First-principles data

At the r2SCAN+rVV10 level, the reaction Si-N + HBr → Si-Br + H-N of one molecule with one Si-N bond in glassy Si4O5N2 (product, representative 1.73 Å bond, attacked Si with 2 O + 2 N neighbours, leaving N with 3 Si neighbours at 107° and 129° to the bond) (remark: a learned potential made the glass; the attacked bond doesn't fully break) shows a separation between the Si under attack and the departing N of 1.88 Å, a distance of the molecule's bromine atom from the attacked silicon atom of 2.48 Å, a r(Br_mol···H_transferred) of 2.44 Å and a leaving N–transferred H separation of 1.05 Å.